Simulation summary

## Ta4Ge3C in P-43m, no. 215
PBE results
total density of states (TDOS) at EF: 0.530 states/eV per atom